Calculated properties

We ran AM05 on monoclinic Ge₅C (P2₁) ([010] axis strained uniaxially by +4.5%) and found that its density of states within about 0.4 eV of the Fermi level is 0.203 states/eV per atom. We ran PBEsol on trigonal TiSi₄TaC₆ (P3m1) (ε_biax = -1.2% in the (101̄0) plane) (remark: doubtful: the average over energy may be far from the value at the Fermi level itself, and can even change the other way) and found that its density of states within about 0.4 eV of the Fermi level is 0.170 states/eV per atom. We ran optB86b-vdW on TiCu2Pd (P4/mmm) and found that its density of states within about 0.4 eV of the Fermi level is 1.301 states/eV per atom, its spin polarisation near the Fermi level is 21.39 % and its largest spin moment on one atom is 0.715 μB. We ran r2SCAN on orthorhombic HfPtGa₂ (Cmcm) and found that its density of states within about 0.4 eV of the Fermi level is 0.338 states/eV per atom and its highest zone-centre vibration of the computed cell is 249.3 cm⁻¹. When trigonal B₄Al₂PSb₅ (P3m1) is calculated with OFR2, the density of states within about 0.4 eV of the Fermi level is 0.126 states/eV per atom. We ran r2SCAN on Ba2CoIr3As4 (C222) and found that its density of states within about 0.4 eV of the Fermi level is 0.496 states/eV per atom, its spin polarisation near the Fermi level is 11.63 %, its highest zone-centre vibration of the computed cell is 254.6 cm⁻¹, its largest spin moment on one atom is 1.109 μB and its energy of mixing from BaIr2As2 and BaCo2As2 in the I4/mmm structure is -9.076 meV/atom. When orthorhombic TiAgZnIn (Cmm2) is calculated with r2SCAN, the density of states within about 0.4 eV of the Fermi level is 0.546 states/eV per atom. We ran r2SCAN on tetragonal ordered RuRh₂In₂.₅Ga₀.₅ (I4mm) and found that its density of states within about 0.4 eV of the Fermi level is 0.377 states/eV per atom, its highest zone-centre vibration of the computed cell is 232.6 cm⁻¹ and its energy of mixing from RuRh2Ga3 and RuRh2In3 in the P4/mmm structure is 22.36 meV/atom. When orthorhombic YC₂ (Fmmm) is calculated with HSE06, the density of states within about 0.4 eV of the Fermi level is 0.226 states/eV per atom. We ran r2SCAN on orthorhombic Y₂Rh₄Ga₃BC₂ (Amm2) and found that its density of states within about 0.4 eV of the Fermi level is 0.452 states/eV per atom and its highest zone-centre vibration of the computed cell is 994.6 cm⁻¹. We ran BEEF-vdW on orthorhombic B₅N₃AsP (Amm2) and found that its density of states within about 0.4 eV of the Fermi level is 0.134 states/eV per atom. When LaLuZrGa2 (F222) is calculated with r2SCAN, the density of states within about 0.4 eV of the Fermi level is 0.962 states/eV per atom, the highest zone-centre vibration of the computed cell is 212.4 cm⁻¹ and the energy of mixing from LaLu2Ga2 and LaZr2Ga2 in the I4/mmm structure is 37.43 meV/atom. When hexagonal Hf₅ZrO₆ (P6̄) (+4.5% shear, axes [11̄00] and [0001]) is calculated with N12, the density of states within about 0.4 eV of the Fermi level is 0.059 states/eV per atom, the energy relative to the unstrained cell is 11.42 meV/atom and the shear stress is 6.699 GPa. We ran vdW-DF3-opt1 on BePbSb2 (I-42d) and found that its density of states within about 0.4 eV of the Fermi level is 0.182 states/eV per atom. When orthorhombic ordered CoGa₀.₂₅Al₀.₇₅ (Pmmm) is calculated with PBEsol, the density of states within about 0.4 eV of the Fermi level is 0.533 states/eV per atom, the shear modulus (Hill average) is 113.7 GPa, the Young's modulus (Hill average) is 286.0 GPa, the Poisson's ratio (Hill average) is 0.257, the longitudinal speed of sound in a polycrystal is 7.000 km/s and the transverse speed of sound in a polycrystal is 4.001 km/s. We ran r2SCAN on cubic Nb₄Rh₄Bi₃Sb (P4̄3m) and found that its density of states within about 0.4 eV of the Fermi level is 0.746 states/eV per atom, its spin polarisation near the Fermi level is 70.40 %, its highest zone-centre vibration of the computed cell is 221.1 cm⁻¹, its largest spin moment on one atom is 1.526 μB and its energy of mixing from NbRhSb and NbRhBi in the F-43m structure is -5.957 meV/atom.